Simulation summary

crystal  symmetry  functional  result
anticotunnite Li2O  -  r2SCAN + SOC  VB spin splitting 0.00 meV; linear-in-k valence-band spin-splitting parameter 0.00 eV Å; SOC-induced conduction-band spin splitting 0.00 meV; conduction-band spin-splitting constant α 0.00 eV Å
SrBr2·H2O  Pnma  r2SCAN + SOC  VB spin splitting 0.00 meV; linear-in-k valence-band spin-splitting parameter 0.00 eV Å; SOC-induced conduction-band spin splitting 0.00 meV; conduction-band spin-splitting constant α 0.00 eV Å
MgIBr  #12  r2SCAN + SOC  VB spin splitting 0.00 meV; linear-in-k valence-band spin-splitting parameter 0.00 eV Å; SOC-induced conduction-band spin splitting 0.00 meV; conduction-band spin-splitting constant α 0.00 eV Å
Na2GeAs2  #72  r2SCAN + SOC  VB spin splitting 0.00 meV; linear-in-k valence-band spin-splitting parameter 0.00 eV Å; SOC-induced conduction-band spin splitting 0.00 meV; conduction-band spin-splitting constant α 0.00 eV Å
K3Ag2PdF9  #164  r2SCAN + SOC  VB spin splitting 0.00 meV; linear-in-k valence-band spin-splitting parameter 0.00 eV Å; SOC-induced conduction-band spin splitting 0.00 meV; conduction-band spin-splitting constant α 0.00 eV Å
K2MgZrSe4  P2/m  r2SCAN + SOC  VB spin splitting 0.00 meV; linear-in-k valence-band spin-splitting parameter 0.00 eV Å; SOC-induced conduction-band spin splitting 0.00 meV; conduction-band spin-splitting constant α 0.00 eV Å
CaY2Se4  #63  r2SCAN + SOC  VB spin splitting 0.00 meV; linear-in-k valence-band spin-splitting parameter 0.00 eV Å; SOC-induced conduction-band spin splitting 0.00 meV; conduction-band spin-splitting constant α 0.00 eV Å
C13H10N4O4  #2  r2SCAN + SOC  VB spin splitting 0.00 meV; linear-in-k valence-band spin-splitting parameter 0.00 eV Å; SOC-induced conduction-band spin splitting 0.00 meV; conduction-band spin-splitting constant α 0.00 eV Å
RbAg2BiCl6  #146  r2SCAN + SOC  VB spin splitting 5 meV; linear-in-k valence-band spin-splitting parameter 0.17 eV Å; SOC-induced conduction-band spin splitting 47 meV
SrCaZnSbAs  Cmc21  r2SCAN + SOC  VB spin splitting 17 meV; linear-in-k valence-band spin-splitting parameter 0.85 eV Å; SOC-induced conduction-band spin splitting 3 meV
Sb2S3  #12  r2SCAN + SOC  VB spin splitting 0.00 meV; linear-in-k valence-band spin-splitting parameter 0.00 eV Å; SOC-induced conduction-band spin splitting 0.00 meV; conduction-band spin-splitting constant α 0.00 eV Å
KAlSe2  #15  r2SCAN + SOC  VB spin splitting 0.00 meV; linear-in-k valence-band spin-splitting parameter 0.00 eV Å; SOC-induced conduction-band spin splitting 0.00 meV; conduction-band spin-splitting constant α 0.00 eV Å
Cs3(NH3)4H3  #220  r2SCAN + SOC  VB spin splitting 0.00 meV; SOC-induced conduction-band spin splitting 0.00 meV
LaAsTe  #62  r2SCAN + SOC  VB spin splitting 0.00 meV; linear-in-k valence-band spin-splitting parameter 0.00 eV Å; SOC-induced conduction-band spin splitting 0.00 meV; conduction-band spin-splitting constant α 0.00 eV Å
LiBaB9O15  #161  r2SCAN + SOC  VB spin splitting 0.00 meV; SOC-induced conduction-band spin splitting 0.00 meV
RbLi2CuSe2  I4/mmm  r2SCAN + SOC  VB spin splitting 0.00 meV; linear-in-k valence-band spin-splitting parameter 0.00 eV Å; SOC-induced conduction-band spin splitting 0.00 meV; conduction-band spin-splitting constant α 0.00 eV Å
Cs6Ag2Br3Cl  #12  r2SCAN + SOC  VB spin splitting 0.00 meV; linear-in-k valence-band spin-splitting parameter 0.00 eV Å; SOC-induced conduction-band spin splitting 0.00 meV; conduction-band spin-splitting constant α 0.00 eV Å
C18H14FNO4  P21  r2SCAN + SOC  VB spin splitting 0.00 meV; SOC-induced conduction-band spin splitting 0.00 meV
C7H7N3OS  P-1  r2SCAN + SOC  VB spin splitting 0.00 meV; linear-in-k valence-band spin-splitting parameter 0.00 eV Å; SOC-induced conduction-band spin splitting 0.00 meV; conduction-band spin-splitting constant α 0.00 eV Å
C6H8O4Zn  #2  r2SCAN + SOC  VB spin splitting 0.00 meV; linear-in-k valence-band spin-splitting parameter 0.00 eV Å; SOC-induced conduction-band spin splitting 0.00 meV; conduction-band spin-splitting constant α 0.00 eV Å
C10H8N4O2  #2  r2SCAN + SOC  VB spin splitting 0.00 meV; linear-in-k valence-band spin-splitting parameter 0.00 eV Å; SOC-induced conduction-band spin splitting 0.00 meV; conduction-band spin-splitting constant α 0.00 eV Å
SrSnF4  #129  r2SCAN + SOC  VB spin splitting 0.00 meV; linear-in-k valence-band spin-splitting parameter 0.00 eV Å; SOC-induced conduction-band spin splitting 0.00 meV; conduction-band spin-splitting constant α 0.00 eV Å
Li4Y3ScS8  #166  r2SCAN + SOC  VB spin splitting 0.00 meV; linear-in-k valence-band spin-splitting parameter 0.00 eV Å; SOC-induced conduction-band spin splitting 0.00 meV; conduction-band spin-splitting constant α 0.00 eV Å
RbInPo2  I4/mcm  r2SCAN + SOC  VB spin splitting 0.00 meV; linear-in-k valence-band spin-splitting parameter 0.00 eV Å; SOC-induced conduction-band spin splitting 0.00 meV; conduction-band spin-splitting constant α 0.00 eV Å